| compound | space group | experiment | method | calculated band-gap energy [eV] |
|---|---|---|---|---|
| CaMg2Ag2Sn2 | No. 166 | - | r2SCAN | 0.0 |
| Sr2MnScSe5 | No. 36 | - | HSE06 | 0.0 |
| Cs2UF8 | No. 44 | - | HSE06 | 4.6 |
| Sr6Sn2Ge | No. 189 | - | HSE06 | 0.0 |
| Pd3B | P6322 | Pd3B (Pnma): band gap = 0 eV (metallic, no gap) | r2SCAN | 0.0 |
| Li2HgCl4 | P-42m | - | HSE06 | 4.1 |
| Tl2Ce2US6 | No. 12 | - | HSE06 | 2.5 |
| ZnMo6Te6 | No. 5 | - | HSE06 | 0.0 |